We ran r²SCAN on TlCa2AsTe4 (Cm) and found that its E_f is -1.01 eV per atom.